Compound; Symmetry; Functional; Result
Cr3CuO6; R3; r²SCAN+U; ferromagnetic stabilization energy relative to the lowest competing magnetic order 29 meV per magnetic atom
Mo2MnB3; Cmcm; r2SCAN meta-GGA; "modulus of elasticity in shear 187 GPa; Young's modulus 458 GPa"